cubic BAs
functional: DFT (PBEsol)
CBM effective mass: 0.30 m_e

rock-salt SrS (Fm-3m), -0.5% uniaxial strain along [001]
functional: PW91
remark: doubtful
CBM effective mass: 0.41 m_e